Simulation summary

Within HSE06, the calcium scandium tin oxide Ca2Sc2Sn2O in I4/mmm is found to have a calculated energy band gap of 0.00 eV.
C6H7ClN2O2 in P-1 was studied in r²SCAN+rVV10, where its formation enthalpy equals -0.21 eV per atom.
RhPt6Al intermetallic in P4/mmm was studied in r2SCAN, where its EFG tensor eigenvalue Vzz for Rh equals 1.67 ×10²¹ V/m², its Rh quadrupolar asymmetry parameter ηQ equals 0.00, its EFG tensor eigenvalue Vzz for Al equals -0.45 ×10²¹ V/m², its Al quadrupolar asymmetry parameter ηQ equals 0.00, its absolute value of the nuclear quadrupole coupling constant of aluminum equals 1.59 MHz and its highest ν_NQR(Al) equals 0.478 MHz.
Ba2Mg2Al15 intermetallic in R-3m was studied in r2SCAN, where its shortest Al–Al bond length equals 2.75 angstrom, its shortest Mg–Mg bond length equals 2.88 angstrom and its nearest-neighbour Ba–Mg distance equals 3.43 angstrom.